Calculated properties

compound & symmetry & functional & volume [Å³/atom] \\
\hline
ScBrCl$_{4}$ & C2/c & r2SCAN+rVV10 & 28.6 \\
PtZnSi & Pnma & r2SCAN meta-GGA & 14.7 \\